Relaxed structures from a DFT study of an adlayer of HCOO on Ir(100)

They can include metastable forms and reference structures, such as a clean host or a free molecule. Learned potentials proposed many of the starting structures, and made any amorphous part.

A slab (C6H6Ir80O12), relaxed in rev-vdW-DF2 with the first 48 atoms held:
104
Lattice="10.9144 0 0 0 10.9144 0 0 0 25" pbc="T T F"
Ir 0 0 6
Ir 2.729 0 6
Ir 5.457 0 6
Ir 8.186 0 6
Ir 0 2.729 6
Ir 2.729 2.729 6
Ir 5.457 2.729 6
Ir 8.186 2.729 6
Ir 0 5.457 6
Ir 2.729 5.457 6
Ir 5.457 5.457 6
Ir 8.186 5.457 6
Ir 0 8.186 6
Ir 2.729 8.186 6
Ir 5.457 8.186 6
Ir 8.186 8.186 6
Ir 1.364 1.364 7.929
Ir 4.093 1.364 7.929
Ir 6.822 1.364 7.929
Ir 9.55 1.364 7.929
Ir 1.364 4.093 7.929
Ir 4.093 4.093 7.929
Ir 6.822 4.093 7.929
Ir 9.55 4.093 7.929
Ir 1.364 6.822 7.929
Ir 4.093 6.822 7.929
Ir 6.822 6.822 7.929
Ir 9.55 6.822 7.929
Ir 1.364 9.55 7.929
Ir 4.093 9.55 7.929
Ir 6.822 9.55 7.929
Ir 9.55 9.55 7.929
Ir 0 0 9.859
Ir 2.729 0 9.859
Ir 5.457 0 9.859
Ir 8.186 0 9.859
Ir 0 2.729 9.859
Ir 2.729 2.729 9.859
Ir 5.457 2.729 9.859
Ir 8.186 2.729 9.859
Ir 0 5.457 9.859
Ir 2.729 5.457 9.859
Ir 5.457 5.457 9.859
Ir 8.186 5.457 9.859
Ir 0 8.186 9.859
Ir 2.729 8.186 9.859
Ir 5.457 8.186 9.859
Ir 8.186 8.186 9.859
Ir 6.823 1.342 11.814
Ir 9.539 1.348 11.786
Ir 1.374 1.38 11.785
Ir 4.091 1.387 11.814
Ir 1.365 4.112 11.821
Ir 4.104 4.084 11.835
Ir 6.817 4.09 11.811
Ir 9.553 4.122 11.809
Ir 1.373 6.815 11.838
Ir 4.095 6.804 11.83
Ir 6.819 6.839 11.83
Ir 9.54 6.828 11.838
Ir 1.361 9.521 11.809
Ir 9.549 9.531 11.821
Ir 4.096 9.553 11.811
Ir 6.81 9.559 11.835
Ir 0.021 0.027 13.605
Ir 2.696 0.009 13.595
Ir 8.218 2.72 13.596
Ir 10.892 2.701 13.605
Ir 8.22 0.055 13.704
Ir 2.693 2.674 13.703
Ir 5.491 2.739 13.685
Ir 5.446 5.449 13.68
Ir 8.205 5.428 13.686
Ir 10.909 5.399 13.7
Ir 2.733 5.472 13.686
Ir 0.005 8.245 13.701
Ir 2.709 8.215 13.686
Ir 5.468 8.195 13.68
Ir 8.181 8.171 13.686
Ir 5.422 10.905 13.685
O 5.314 0.236 15.763
O 5.586 2.494 15.764
O 2.682 2.955 15.779
O 2.785 5.229 15.751
O 5.683 5.419 15.751
O 7.957 5.402 15.761
O 10.891 5.683 15.762
O 0.017 7.96 15.762
O 2.955 8.244 15.761
O 5.229 8.227 15.751
O 8.121 8.415 15.75
O 8.22 10.689 15.78
C 5.447 1.365 16.319
C 2.741 4.097 16.317
C 6.819 5.406 16.31
C 10.909 6.821 16.312
C 4.093 8.242 16.31
C 8.157 9.546 16.317
H 5.441 1.366 17.424
H 2.753 4.112 17.422
H 6.814 5.393 17.415
H 10.905 6.821 17.417
H 4.098 8.259 17.415
H 8.134 9.531 17.422

A slab (C6H6Ir80O12), relaxed in rev-vdW-DF2 with the first 48 atoms held:
104
Lattice="10.9144 0 0 0 10.9144 0 0 0 25" pbc="T T F"
Ir 0 0 6
Ir 2.729 0 6
Ir 5.457 0 6
Ir 8.186 0 6
Ir 0 2.729 6
Ir 2.729 2.729 6
Ir 5.457 2.729 6
Ir 8.186 2.729 6
Ir 0 5.457 6
Ir 2.729 5.457 6
Ir 5.457 5.457 6
Ir 8.186 5.457 6
Ir 0 8.186 6
Ir 2.729 8.186 6
Ir 5.457 8.186 6
Ir 8.186 8.186 6
Ir 1.364 1.364 7.929
Ir 4.093 1.364 7.929
Ir 6.822 1.364 7.929
Ir 9.55 1.364 7.929
Ir 1.364 4.093 7.929
Ir 4.093 4.093 7.929
Ir 6.822 4.093 7.929
Ir 9.55 4.093 7.929
Ir 1.364 6.822 7.929
Ir 4.093 6.822 7.929
Ir 6.822 6.822 7.929
Ir 9.55 6.822 7.929
Ir 1.364 9.55 7.929
Ir 4.093 9.55 7.929
Ir 6.822 9.55 7.929
Ir 9.55 9.55 7.929
Ir 0 0 9.859
Ir 2.729 0 9.859
Ir 5.457 0 9.859
Ir 8.186 0 9.859
Ir 0 2.729 9.859
Ir 2.729 2.729 9.859
Ir 5.457 2.729 9.859
Ir 8.186 2.729 9.859
Ir 0 5.457 9.859
Ir 2.729 5.457 9.859
Ir 5.457 5.457 9.859
Ir 8.186 5.457 9.859
Ir 0 8.186 9.859
Ir 2.729 8.186 9.859
Ir 5.457 8.186 9.859
Ir 8.186 8.186 9.859
Ir 9.559 1.344 11.833
Ir 1.355 1.384 11.833
Ir 4.078 1.371 11.836
Ir 6.837 1.358 11.835
Ir 1.368 4.083 11.816
Ir 4.104 4.095 11.838
Ir 6.81 4.083 11.829
Ir 9.545 4.076 11.793
Ir 1.379 6.803 11.782
Ir 4.098 6.803 11.819
Ir 6.817 6.84 11.819
Ir 9.536 6.84 11.782
Ir 6.81 9.548 11.838
Ir 1.37 9.567 11.793
Ir 4.105 9.56 11.829
Ir 9.546 9.56 11.816
Ir 8.216 5.464 13.597
Ir 10.889 5.487 13.595
Ir 0.025 8.156 13.595
Ir 2.698 8.179 13.597
Ir 8.194 0.012 13.687
Ir 2.72 2.716 13.687
Ir 0.01 2.767 13.69
Ir 5.462 2.752 13.691
Ir 8.175 2.76 13.686
Ir 5.488 5.441 13.696
Ir 2.693 5.513 13.701
Ir 8.221 8.13 13.701
Ir 5.426 8.202 13.696
Ir 2.74 10.883 13.686
Ir 5.452 10.891 13.691
Ir 10.904 10.876 13.69
O 5.434 0.227 15.754
O 5.479 2.502 15.754
O 8.406 2.748 15.763
O 10.68 2.812 15.77
O 2.676 2.962 15.752
O 2.634 5.238 15.779
O 5.547 5.686 15.766
O 5.364 7.956 15.766
O 8.28 8.405 15.779
O 8.237 10.681 15.752
O 0.234 10.831 15.769
O 2.508 10.895 15.763
C 5.456 1.364 16.307
C 9.54 2.771 16.32
C 2.644 4.095 16.317
C 5.455 6.821 16.319
C 8.268 9.548 16.317
C 1.374 10.872 16.32
H 5.455 1.365 17.412
H 9.536 2.765 17.425
H 2.621 4.08 17.422
H 5.454 6.821 17.424
H 8.291 9.563 17.422
H 1.378 10.88 17.425

A slab (C6H6Ir80O12), relaxed in rev-vdW-DF2 with the first 48 atoms held:
104
Lattice="10.9144 0 0 0 10.9144 0 0 0 25" pbc="T T F"
Ir 0 0 6
Ir 2.729 0 6
Ir 5.457 0 6
Ir 8.186 0 6
Ir 0 2.729 6
Ir 2.729 2.729 6
Ir 5.457 2.729 6
Ir 8.186 2.729 6
Ir 0 5.457 6
Ir 2.729 5.457 6
Ir 5.457 5.457 6
Ir 8.186 5.457 6
Ir 0 8.186 6
Ir 2.729 8.186 6
Ir 5.457 8.186 6
Ir 8.186 8.186 6
Ir 1.364 1.364 7.929
Ir 4.093 1.364 7.929
Ir 6.822 1.364 7.929
Ir 9.55 1.364 7.929
Ir 1.364 4.093 7.929
Ir 4.093 4.093 7.929
Ir 6.822 4.093 7.929
Ir 9.55 4.093 7.929
Ir 1.364 6.822 7.929
Ir 4.093 6.822 7.929
Ir 6.822 6.822 7.929
Ir 9.55 6.822 7.929
Ir 1.364 9.55 7.929
Ir 4.093 9.55 7.929
Ir 6.822 9.55 7.929
Ir 9.55 9.55 7.929
Ir 0 0 9.859
Ir 2.729 0 9.859
Ir 5.457 0 9.859
Ir 8.186 0 9.859
Ir 0 2.729 9.859
Ir 2.729 2.729 9.859
Ir 5.457 2.729 9.859
Ir 8.186 2.729 9.859
Ir 0 5.457 9.859
Ir 2.729 5.457 9.859
Ir 5.457 5.457 9.859
Ir 8.186 5.457 9.859
Ir 0 8.186 9.859
Ir 2.729 8.186 9.859
Ir 5.457 8.186 9.859
Ir 8.186 8.186 9.859
Ir 1.375 1.348 11.834
Ir 4.089 1.381 11.839
Ir 6.791 1.369 11.812
Ir 9.573 1.363 11.809
Ir 1.36 4.103 11.831
Ir 4.081 4.091 11.835
Ir 6.823 4.094 11.817
Ir 9.562 4.09 11.816
Ir 1.347 6.834 11.829
Ir 4.095 6.804 11.812
Ir 6.83 6.793 11.808
Ir 9.551 6.825 11.815
Ir 1.383 9.543 11.834
Ir 4.084 9.554 11.815
Ir 6.807 9.562 11.784
Ir 9.565 9.553 11.797
Ir 8.19 2.698 13.605
Ir 5.489 8.183 13.594
Ir 8.158 8.215 13.605
Ir 8.179 10.91 13.604
Ir 10.884 0.014 13.684
Ir 2.746 2.734 13.689
Ir 5.486 2.709 13.696
Ir 10.858 2.722 13.695
Ir 2.724 5.447 13.678
Ir 0.007 5.465 13.677
Ir 5.467 5.51 13.693
Ir 8.168 5.457 13.692
Ir 2.765 8.2 13.689
Ir 10.878 8.175 13.69
Ir 2.715 10.906 13.688
Ir 5.516 10.887 13.7
O 10.694 5.52 15.747
O 2.668 5.679 15.749
O 0.213 2.71 15.765
O 2.489 2.767 15.754
O 5.505 2.975 15.764
O 5.473 5.252 15.762
O 8.422 5.44 15.771
O 2.836 7.946 15.769
O 10.835 8.423 15.768
O 10.892 10.697 15.76
O 5.24 10.835 15.771
O 2.964 10.874 15.752
C 1.352 2.739 16.311
C 5.489 4.114 16.315
C 9.563 5.489 16.314
C 2.751 6.807 16.313
C 10.868 9.564 16.318
C 4.1 10.847 16.314
H 1.358 2.741 17.416
H 5.494 4.114 17.419
H 9.574 5.507 17.418
H 2.753 6.797 17.419
H 10.867 9.569 17.424
H 4.09 10.829 17.418

A slab (C6H6Ir80O12), relaxed in rev-vdW-DF2 with the first 48 atoms held:
104
Lattice="10.9144 0 0 0 10.9144 0 0 0 25" pbc="T T F"
Ir 0 0 6
Ir 2.729 0 6
Ir 5.457 0 6
Ir 8.186 0 6
Ir 0 2.729 6
Ir 2.729 2.729 6
Ir 5.457 2.729 6
Ir 8.186 2.729 6
Ir 0 5.457 6
Ir 2.729 5.457 6
Ir 5.457 5.457 6
Ir 8.186 5.457 6
Ir 0 8.186 6
Ir 2.729 8.186 6
Ir 5.457 8.186 6
Ir 8.186 8.186 6
Ir 1.364 1.364 7.929
Ir 4.093 1.364 7.929
Ir 6.822 1.364 7.929
Ir 9.55 1.364 7.929
Ir 1.364 4.093 7.929
Ir 4.093 4.093 7.929
Ir 6.822 4.093 7.929
Ir 9.55 4.093 7.929
Ir 1.364 6.822 7.929
Ir 4.093 6.822 7.929
Ir 6.822 6.822 7.929
Ir 9.55 6.822 7.929
Ir 1.364 9.55 7.929
Ir 4.093 9.55 7.929
Ir 6.822 9.55 7.929
Ir 9.55 9.55 7.929
Ir 0 0 9.859
Ir 2.729 0 9.859
Ir 5.457 0 9.859
Ir 8.186 0 9.859
Ir 0 2.729 9.859
Ir 2.729 2.729 9.859
Ir 5.457 2.729 9.859
Ir 8.186 2.729 9.859
Ir 0 5.457 9.859
Ir 2.729 5.457 9.859
Ir 5.457 5.457 9.859
Ir 8.186 5.457 9.859
Ir 0 8.186 9.859
Ir 2.729 8.186 9.859
Ir 5.457 8.186 9.859
Ir 8.186 8.186 9.859
Ir 1.378 1.37 11.818
Ir 4.079 1.358 11.817
Ir 6.818 1.353 11.815
Ir 9.554 1.376 11.815
Ir 1.35 4.11 11.838
Ir 4.063 4.097 11.802
Ir 6.852 4.089 11.802
Ir 9.564 4.076 11.838
Ir 1.361 6.81 11.815
Ir 4.097 6.833 11.815
Ir 6.836 6.827 11.818
Ir 9.536 6.816 11.817
Ir 1.395 9.546 11.802
Ir 4.107 9.533 11.838
Ir 6.807 9.567 11.838
Ir 9.52 9.554 11.802
Ir 5.452 2.757 13.596
Ir 5.462 5.429 13.596
Ir 10.91 8.214 13.596
Ir 0.005 10.887 13.596
Ir 5.475 0.034 13.697
Ir 2.779 2.734 13.691
Ir 8.161 2.743 13.685
Ir 10.897 2.695 13.697
Ir 2.754 5.442 13.685
Ir 0.018 5.491 13.697
Ir 8.135 5.452 13.691
Ir 2.704 8.201 13.685
Ir 5.439 8.152 13.697
Ir 8.236 8.191 13.691
Ir 2.678 10.909 13.691
Ir 8.211 10.9 13.685
O 5.208 0.089 15.77
O 8.242 0.228 15.759
O 8.123 2.5 15.759
O 0.249 2.639 15.77
O 2.522 2.773 15.761
O 8.392 5.414 15.761
O 10.665 5.546 15.77
O 2.785 5.686 15.759
O 2.666 7.957 15.759
O 5.706 8.096 15.77
O 7.979 8.23 15.761
O 2.935 10.871 15.761
C 4.068 0.017 16.318
C 8.181 1.364 16.312
C 1.389 2.711 16.318
C 9.525 5.474 16.318
C 2.724 6.821 16.312
C 6.846 8.169 16.318
H 4.064 0.011 17.423
H 8.177 1.364 17.417
H 1.393 2.718 17.423
H 9.521 5.468 17.423
H 2.72 6.821 17.417
H 6.85 8.175 17.423

A slab (C8H8Ir80O16), relaxed in rev-vdW-DF2 with the first 48 atoms held:
112
Lattice="10.9144 0 0 0 10.9144 0 0 0 25" pbc="T T F"
Ir 0 0 6
Ir 2.729 0 6
Ir 5.457 0 6
Ir 8.186 0 6
Ir 0 2.729 6
Ir 2.729 2.729 6
Ir 5.457 2.729 6
Ir 8.186 2.729 6
Ir 0 5.457 6
Ir 2.729 5.457 6
Ir 5.457 5.457 6
Ir 8.186 5.457 6
Ir 0 8.186 6
Ir 2.729 8.186 6
Ir 5.457 8.186 6
Ir 8.186 8.186 6
Ir 1.364 1.364 7.929
Ir 4.093 1.364 7.929
Ir 6.822 1.364 7.929
Ir 9.55 1.364 7.929
Ir 1.364 4.093 7.929
Ir 4.093 4.093 7.929
Ir 6.822 4.093 7.929
Ir 9.55 4.093 7.929
Ir 1.364 6.822 7.929
Ir 4.093 6.822 7.929
Ir 6.822 6.822 7.929
Ir 9.55 6.822 7.929
Ir 1.364 9.55 7.929
Ir 4.093 9.55 7.929
Ir 6.822 9.55 7.929
Ir 9.55 9.55 7.929
Ir 0 0 9.859
Ir 2.729 0 9.859
Ir 5.457 0 9.859
Ir 8.186 0 9.859
Ir 0 2.729 9.859
Ir 2.729 2.729 9.859
Ir 5.457 2.729 9.859
Ir 8.186 2.729 9.859
Ir 0 5.457 9.859
Ir 2.729 5.457 9.859
Ir 5.457 5.457 9.859
Ir 8.186 5.457 9.859
Ir 0 8.186 9.859
Ir 2.729 8.186 9.859
Ir 5.457 8.186 9.859
Ir 8.186 8.186 9.859
Ir 1.372 1.349 11.816
Ir 4.086 1.379 11.816
Ir 6.807 1.371 11.816
Ir 9.565 1.356 11.816
Ir 1.357 4.107 11.816
Ir 4.079 4.1 11.816
Ir 6.837 4.085 11.816
Ir 9.558 4.078 11.816
Ir 1.35 6.828 11.816
Ir 4.108 6.814 11.816
Ir 6.829 6.806 11.816
Ir 9.543 6.836 11.816
Ir 1.38 9.542 11.816
Ir 4.101 9.535 11.816
Ir 6.815 9.564 11.816
Ir 9.536 9.557 11.816
Ir 0.007 0.014 13.674
Ir 5.473 0.006 13.674
Ir 2.745 2.735 13.674
Ir 5.451 2.713 13.674
Ir 8.193 2.743 13.674
Ir 10.9 2.721 13.674
Ir 2.722 5.441 13.674
Ir 8.171 5.45 13.674
Ir 0.016 5.463 13.674
Ir 5.465 5.471 13.674
Ir 2.736 8.2 13.674
Ir 5.443 8.178 13.674
Ir 8.202 8.192 13.674
Ir 10.908 8.17 13.674
Ir 2.714 10.907 13.674
Ir 8.18 10.898 13.674
O 5.23 0.035 15.747
O 8.15 0.227 15.747
O 8.231 2.499 15.746
O 0.229 2.683 15.746
O 2.502 2.764 15.747
O 5.422 2.955 15.747
O 5.502 5.228 15.746
O 8.415 5.412 15.746
O 10.687 5.492 15.747
O 2.693 5.684 15.747
O 2.774 7.956 15.746
O 5.686 8.14 15.746
O 7.959 8.221 15.747
O 10.879 8.413 15.747
O 0.045 10.685 15.746
O 2.958 10.869 15.746
C 8.194 1.363 16.3
C 1.365 2.72 16.3
C 5.465 4.092 16.3
C 9.551 5.449 16.3
C 2.737 6.82 16.3
C 6.823 8.177 16.3
C 0.008 9.549 16.3
C 4.094 10.906 16.3
H 8.2 1.363 17.405
H 1.365 2.713 17.405
H 5.471 4.092 17.405
H 9.551 5.442 17.405
H 2.743 6.821 17.405
H 6.822 8.17 17.405
H 0.015 9.549 17.405
H 4.094 10.899 17.405

A slab (C8H8Ir80O16), relaxed in rev-vdW-DF2 with the first 48 atoms held:
112
Lattice="10.9144 0 0 0 10.9144 0 0 0 25" pbc="T T F"
Ir 0 0 6
Ir 2.729 0 6
Ir 5.457 0 6
Ir 8.186 0 6
Ir 0 2.729 6
Ir 2.729 2.729 6
Ir 5.457 2.729 6
Ir 8.186 2.729 6
Ir 0 5.457 6
Ir 2.729 5.457 6
Ir 5.457 5.457 6
Ir 8.186 5.457 6
Ir 0 8.186 6
Ir 2.729 8.186 6
Ir 5.457 8.186 6
Ir 8.186 8.186 6
Ir 1.364 1.364 7.929
Ir 4.093 1.364 7.929
Ir 6.822 1.364 7.929
Ir 9.55 1.364 7.929
Ir 1.364 4.093 7.929
Ir 4.093 4.093 7.929
Ir 6.822 4.093 7.929
Ir 9.55 4.093 7.929
Ir 1.364 6.822 7.929
Ir 4.093 6.822 7.929
Ir 6.822 6.822 7.929
Ir 9.55 6.822 7.929
Ir 1.364 9.55 7.929
Ir 4.093 9.55 7.929
Ir 6.822 9.55 7.929
Ir 9.55 9.55 7.929
Ir 0 0 9.859
Ir 2.729 0 9.859
Ir 5.457 0 9.859
Ir 8.186 0 9.859
Ir 0 2.729 9.859
Ir 2.729 2.729 9.859
Ir 5.457 2.729 9.859
Ir 8.186 2.729 9.859
Ir 0 5.457 9.859
Ir 2.729 5.457 9.859
Ir 5.457 5.457 9.859
Ir 8.186 5.457 9.859
Ir 0 8.186 9.859
Ir 2.729 8.186 9.859
Ir 5.457 8.186 9.859
Ir 8.186 8.186 9.859
Ir 1.364 1.356 11.816
Ir 4.094 1.373 11.816
Ir 6.822 1.357 11.816
Ir 9.55 1.373 11.816
Ir 1.365 4.101 11.816
Ir 4.093 4.085 11.816
Ir 6.821 4.102 11.816
Ir 9.55 4.085 11.816
Ir 1.365 6.814 11.816
Ir 4.092 6.83 11.816
Ir 6.822 6.814 11.816
Ir 9.551 6.83 11.816
Ir 4.093 9.542 11.816
Ir 9.55 9.542 11.816
Ir 1.364 9.559 11.816
Ir 6.822 9.558 11.816
Ir 0.022 0.001 13.675
Ir 2.707 0 13.675
Ir 5.48 0 13.674
Ir 8.164 0.001 13.674
Ir 2.751 2.729 13.674
Ir 5.435 2.729 13.675
Ir 8.208 2.729 13.675
Ir 10.892 2.729 13.675
Ir 0.022 5.457 13.674
Ir 2.706 5.458 13.674
Ir 5.479 5.458 13.675
Ir 8.164 5.457 13.675
Ir 2.751 8.186 13.675
Ir 5.435 8.186 13.674
Ir 8.208 8.186 13.674
Ir 10.892 8.186 13.674
O 2.957 0.002 15.746
O 5.231 0.003 15.746
O 8.413 0.002 15.746
O 10.687 0.003 15.746
O 0.228 2.73 15.746
O 2.503 2.732 15.745
O 5.685 2.731 15.746
O 7.959 2.73 15.746
O 2.956 5.46 15.745
O 5.23 5.459 15.746
O 8.414 5.459 15.746
O 10.688 5.459 15.745
O 0.227 8.19 15.746
O 2.501 8.187 15.746
O 5.685 8.188 15.746
O 7.959 8.188 15.745
C 4.094 0.003 16.298
C 9.55 0.002 16.298
C 1.366 2.731 16.298
C 6.822 2.731 16.298
C 4.093 5.46 16.298
C 9.551 5.46 16.298
C 1.364 8.189 16.298
C 6.822 8.189 16.298
H 4.094 0.006 17.404
H 9.55 0.003 17.404
H 1.366 2.733 17.403
H 6.822 2.732 17.404
H 4.093 5.46 17.404
H 9.551 5.463 17.403
H 1.363 8.19 17.404
H 6.822 8.19 17.403

A slab (C8H8Ir80O16), relaxed in rev-vdW-DF2 with the first 48 atoms held:
112
Lattice="10.9144 0 0 0 10.9144 0 0 0 25" pbc="T T F"
Ir 0 0 6
Ir 2.729 0 6
Ir 5.457 0 6
Ir 8.186 0 6
Ir 0 2.729 6
Ir 2.729 2.729 6
Ir 5.457 2.729 6
Ir 8.186 2.729 6
Ir 0 5.457 6
Ir 2.729 5.457 6
Ir 5.457 5.457 6
Ir 8.186 5.457 6
Ir 0 8.186 6
Ir 2.729 8.186 6
Ir 5.457 8.186 6
Ir 8.186 8.186 6
Ir 1.364 1.364 7.929
Ir 4.093 1.364 7.929
Ir 6.822 1.364 7.929
Ir 9.55 1.364 7.929
Ir 1.364 4.093 7.929
Ir 4.093 4.093 7.929
Ir 6.822 4.093 7.929
Ir 9.55 4.093 7.929
Ir 1.364 6.822 7.929
Ir 4.093 6.822 7.929
Ir 6.822 6.822 7.929
Ir 9.55 6.822 7.929
Ir 1.364 9.55 7.929
Ir 4.093 9.55 7.929
Ir 6.822 9.55 7.929
Ir 9.55 9.55 7.929
Ir 0 0 9.859
Ir 2.729 0 9.859
Ir 5.457 0 9.859
Ir 8.186 0 9.859
Ir 0 2.729 9.859
Ir 2.729 2.729 9.859
Ir 5.457 2.729 9.859
Ir 8.186 2.729 9.859
Ir 0 5.457 9.859
Ir 2.729 5.457 9.859
Ir 5.457 5.457 9.859
Ir 8.186 5.457 9.859
Ir 0 8.186 9.859
Ir 2.729 8.186 9.859
Ir 5.457 8.186 9.859
Ir 8.186 8.186 9.859
Ir 1.359 1.355 11.819
Ir 4.093 1.363 11.837
Ir 6.827 1.355 11.819
Ir 9.55 1.378 11.817
Ir 1.369 4.102 11.819
Ir 4.093 4.08 11.816
Ir 6.816 4.101 11.819
Ir 9.55 4.094 11.837
Ir 1.382 6.824 11.813
Ir 4.093 6.838 11.814
Ir 6.804 6.824 11.813
Ir 9.55 6.809 11.803
Ir 1.346 9.547 11.813
Ir 6.839 9.547 11.813
Ir 9.55 9.533 11.814
Ir 4.093 9.563 11.803
Ir 2.726 0.021 13.674
Ir 5.46 0.021 13.674
Ir 2.75 2.727 13.684
Ir 5.436 2.727 13.684
Ir 8.207 2.73 13.684
Ir 10.893 2.73 13.684
Ir 0.002 5.436 13.674
Ir 8.183 5.436 13.674
Ir 2.716 5.464 13.671
Ir 5.47 5.464 13.672
Ir 2.734 8.178 13.67
Ir 5.452 8.178 13.67
Ir 8.191 8.194 13.67
Ir 10.909 8.194 13.67
Ir 0.013 10.908 13.671
Ir 8.173 10.908 13.671
O 0.226 2.735 15.748
O 2.503 2.721 15.748
O 5.684 2.722 15.748
O 7.96 2.736 15.748
O 2.957 5.538 15.745
O 5.229 5.538 15.745
O 0.113 5.66 15.742
O 8.072 5.66 15.742
O 0.042 7.932 15.747
O 8.144 7.933 15.747
O 2.687 8.438 15.747
O 5.499 8.438 15.747
O 2.615 10.71 15.742
O 5.57 10.71 15.742
O 8.414 10.833 15.745
O 10.686 10.834 15.745
C 1.365 2.729 16.299
C 6.822 2.729 16.299
C 4.093 5.56 16.298
C 0.139 6.796 16.296
C 8.046 6.796 16.296
C 2.589 9.574 16.296
C 5.596 9.574 16.296
C 9.55 10.812 16.298
H 1.364 2.729 17.404
H 6.822 2.729 17.404
H 4.093 5.603 17.403
H 0.247 6.794 17.396
H 7.939 6.795 17.396
H 2.481 9.576 17.396
H 5.704 9.577 17.396
H 9.55 10.769 17.403

A slab (C8H8Ir80O16), relaxed in rev-vdW-DF2 with the first 48 atoms held:
112
Lattice="10.9144 0 0 0 10.9144 0 0 0 25" pbc="T T F"
Ir 0 0 6
Ir 2.729 0 6
Ir 5.457 0 6
Ir 8.186 0 6
Ir 0 2.729 6
Ir 2.729 2.729 6
Ir 5.457 2.729 6
Ir 8.186 2.729 6
Ir 0 5.457 6
Ir 2.729 5.457 6
Ir 5.457 5.457 6
Ir 8.186 5.457 6
Ir 0 8.186 6
Ir 2.729 8.186 6
Ir 5.457 8.186 6
Ir 8.186 8.186 6
Ir 1.364 1.364 7.929
Ir 4.093 1.364 7.929
Ir 6.822 1.364 7.929
Ir 9.55 1.364 7.929
Ir 1.364 4.093 7.929
Ir 4.093 4.093 7.929
Ir 6.822 4.093 7.929
Ir 9.55 4.093 7.929
Ir 1.364 6.822 7.929
Ir 4.093 6.822 7.929
Ir 6.822 6.822 7.929
Ir 9.55 6.822 7.929
Ir 1.364 9.55 7.929
Ir 4.093 9.55 7.929
Ir 6.822 9.55 7.929
Ir 9.55 9.55 7.929
Ir 0 0 9.859
Ir 2.729 0 9.859
Ir 5.457 0 9.859
Ir 8.186 0 9.859
Ir 0 2.729 9.859
Ir 2.729 2.729 9.859
Ir 5.457 2.729 9.859
Ir 8.186 2.729 9.859
Ir 0 5.457 9.859
Ir 2.729 5.457 9.859
Ir 5.457 5.457 9.859
Ir 8.186 5.457 9.859
Ir 0 8.186 9.859
Ir 2.729 8.186 9.859
Ir 5.457 8.186 9.859
Ir 8.186 8.186 9.859
Ir 1.387 1.364 11.816
Ir 4.093 1.364 11.808
Ir 6.799 1.364 11.816
Ir 9.55 1.364 11.808
Ir 1.364 4.093 11.825
Ir 4.093 4.115 11.816
Ir 6.821 4.093 11.825
Ir 9.55 4.07 11.816
Ir 1.341 6.822 11.816
Ir 4.093 6.821 11.808
Ir 6.844 6.821 11.816
Ir 9.55 6.822 11.808
Ir 4.093 9.527 11.816
Ir 1.365 9.55 11.825
Ir 6.822 9.55 11.825
Ir 9.55 9.573 11.816
Ir 0.003 2.742 13.674
Ir 2.715 2.732 13.674
Ir 5.471 2.732 13.674
Ir 8.183 2.742 13.674
Ir 2.726 5.443 13.674
Ir 5.46 5.443 13.674
Ir 0.013 5.454 13.674
Ir 8.172 5.454 13.674
Ir 0.014 8.189 13.674
Ir 2.726 8.199 13.674
Ir 5.46 8.199 13.674
Ir 8.172 8.188 13.674
Ir 0.003 10.901 13.674
Ir 2.715 10.911 13.674
Ir 5.471 10.912 13.674
Ir 8.183 10.901 13.674
O 0.101 0.228 15.743
O 8.082 0.227 15.742
O 0.101 2.501 15.743
O 8.082 2.499 15.743
O 2.958 2.83 15.743
O 5.231 2.83 15.743
O 8.412 5.354 15.742
O 10.685 5.355 15.743
O 2.627 5.684 15.742
O 5.56 5.685 15.743
O 2.629 7.957 15.743
O 5.561 7.958 15.743
O 8.413 8.287 15.743
O 10.686 8.288 15.742
O 2.957 10.811 15.742
O 5.23 10.811 15.743
C 0.168 1.365 16.294
C 8.017 1.363 16.294
C 4.095 2.894 16.294
C 9.549 5.288 16.294
C 2.562 6.821 16.294
C 5.625 6.822 16.294
C 9.55 8.353 16.294
C 4.093 10.746 16.294
H 0.287 1.365 17.393
H 7.901 1.363 17.393
H 4.095 3.009 17.394
H 9.548 5.171 17.393
H 2.444 6.82 17.393
H 5.74 6.822 17.394
H 9.55 8.47 17.393
H 4.093 10.627 17.393
